formula; space group; method; result
CdLi4As2; R-3m, rhombohedral; PET-OMAD-S (machine-learned potential); lowest zone-center optical phonon frequency (negative if imaginary) 79.19 cm⁻¹
Ce2AgAuGe2; P3m1, trigonal; WC; "electronic DOS in a window of about ±0.2 eV centered on the Fermi energy 3.412 states/eV per atom; spin polarisation in the vicinity of the Fermi level 88.80 %; largest single-site spin moment (m_max) 0.736 μ_B"